First-principles data

Compound	Space group	System	Theory	Remark	Result
Mo(111) with adsorbed MoOF3	-	-	optB88-vdW//rev-vdW-DF2	the same calculation in rev-vdW-DF2 missed its lab check; some starts fell apart, so it may be short-lived	adsorbate binding energy (negative = attractive) -5.60 eV; reaction energy to form it from solid molybdenum and gaseous HF, H2O and H2 -5.91 eV
acetylacetone (enol) adsorbed on β-Si3N4(0001) with 6.0 OH and 6.0 NH per nm²	-	adsorbed as the whole molecule, 0.67 per square nanometre	r2SCAN+rVV10	the surface is metastable, as it has a lower form	total Bader charge summed over the adsorbate atoms, net of nuclear charge 0.05 e; shift in the local vacuum level above the surface upon adsorption -0.84 eV
amorphous In-Ga-Zn oxide (In:Ga:Zn = 2:3:1)	-	O atom (bonded to 2 In, 1 Ga and 1 Zn at 1.98 to 2.27 Å), defect-free, quenched sample 2	LAK on r2SCAN geometries	such values missed their lab check; a learned potential made the glass	electric quadrupole coupling constant C_Q of the O-17 nucleus 1.99 MHz
clean (0001) surface of ruthenium	-	reaction [C5H14NSi]* + SiH2(NEt2)2 → NEt2* + [C5H14NSi]SiH2(NEt2)* (SiH2(NEt2)2 = bis(diethylamino)silane) at a full inhibitor layer of (dimethylamino)trimethylsilane (bound by SiMe3(NMe2) → SiC5H14N* + ½ H2; 1.9 per nm²), A = 1.57 nm², P = 10 Pa	transition-state theory on rev-vdW-DF2//r2SCAN+rVV10	not checked against measurements; from a constrained structure, not a true saddle; with estimated vibrations	log10[k(250 °C)/s⁻¹] for the adsorbed precursor state reacting -21.5
isolated ZnO(0001) slab of 3 cation planes built from the P6_3mc wurtzite phase	-	2×2 supercell, 2 OH⁻ adsorbed on the positive surface and as many H⁺ on the negative surface per 36 Å² cell	r2SCAN+rVV10	not checked against measurements	γ_surf (mean of both faces, relative to the crystal and free H2O at 0 K) 0.61 J/m2; 0 K formation energy E_form relative to wurtzite bulk (P63mc) and H2O(g) 228.5 meV per cation
gas-phase ligand exchange Nb(N(CH3)2)5 + AlH3 → NbH(N(CH3)2)4 + AlH2(N(CH3)2)	-	-	PW6B95-D3(BJ)//ωB97X-D3(BJ)	not checked against measurements	enthalpy of reaction at 298 K -33.5 kJ/mol
cleavage of hydrogen from surface-bound SiH2I, with SiHI and H both staying adsorbed, on CoSi2(111) terminated by silicon	-	-	harmonic transition-state theory on RPBE//rev-vdW-DF2	-	log10 of the forward rate coefficient in s⁻¹ at 200 °C 11.0; log10 of the forward rate coefficient in s⁻¹ at 300 °C 11.3; log10 of the forward rate coefficient in s⁻¹ at 400 °C 11.5; base-10 logarithm of the per-site reverse rate constant in s⁻¹ at 300 °C and unit coverages 8.1
C	Fd-3m	Co on C's site	DD-RSH-CAM	this method missed its lab check on levels	emission FWHM at room temperature for hole capture in charge state -1 0.36 eV